Calculated properties

## trigonal BaCaCd₂Ag₂ [P3̄m1]
PBEsol results
remark: without LO-TO splitting
maximum zone-center phonon frequency (no LO-TO splitting): 170 cm-1